First-principles data

* Ti2TaZrGe2 (P4mm): HSE calculated band gap Eg 0.00 eV
* BiIn2SbS2 (Cm), -2% uniaxial strain parallel to [010]: HSE06+D3(BJ) calculated band gap Eg 1.27 eV
* Ni3Zr5 (P4/mmm), fixed Ti5Ni3 cell: HSE calculated band gap Eg 0.00 eV
* Lu2WMo (P4mm): r²SCAN+SOC calculated band gap Eg 0.00 eV
* Zn2BeMgO4 (I-42m): DD-PBE0 calculated band gap Eg 4.77 eV
* Cu7Zn (Fm-3m): HSE03+SOC calculated band gap Eg 0.00 eV
* ordered InAs0.4Sb0.6 (Imm2), -4.5% equibiaxial strain in (001): HISS calculated band gap Eg 0.41 eV [experimental value: unstrained InAs0.4Sb0.6 (alloy, F-43m): optical gap = 0.1 eV (298 K, approximate composition of gap minimum; may be raised by Moss-Burstein shift, optical absorption)]
* VAlO4 (Cmcm): HSE calculated band gap Eg 4.75 eV
* Au6PdCd (I4/mmm): r²SCAN calculated band gap Eg 0.00 eV
* ordered Cs0.5K0.25Rb0.25CaSb (I4mm), -1% uniaxial strain parallel to [100]: r²SCANh calculated band gap Eg 2.37 eV
* ordered AlAs0.4Sb0.6 (R3m): GW (G0W0 from r²SCAN) calculated band gap Eg 1.38 eV
* H2Pb2SOI2 (Cm): DD-r²SCANH calculated band gap Eg 3.16 eV
* Ba2RhPd (R3m), +1.5% uniaxial strain along [1-100]: HISS+SOC calculated band gap Eg 0.00 eV
* InBPAs (Pmm2): HSE (remark: doubtful) calculated band gap Eg 0.38 eV
* Mg4RbP3 (P4/mmm): r²SCAN+D4 calculated band gap Eg 1.67 eV
* ZnAgY (P-6m2): HSEsol+SOC calculated band gap Eg 0.00 eV
* InScS2 (R-3m): HSE03 calculated band gap Eg 0.68 eV
* PtAu2Cu4 (I4/mmm): vdW-DF-cx calculated band gap Eg 0.00 eV
* Cd3BeTeS3 (R3m): HSE calculated band gap Eg 2.05 eV
* Zn4Pt3Pd (P4/mmm): HSE calculated band gap Eg 0.00 eV
* PbScAgO4 (I-4), fixed AgScGeO4 cell: MS1 calculated band gap Eg 0.34 eV
* GaNi2Co (P4/mmm), -1% uniaxial strain parallel to [001]: r²SCAN calculated band gap Eg 0.00 eV
* Zn2Pt4La (I4/mmm): HSE calculated band gap Eg 0.00 eV
* L12 Co3Ti (Pm-3m), -1.5% equibiaxial strain in (001): rSCAN (remark: doubtful) calculated band gap Eg 0.00 eV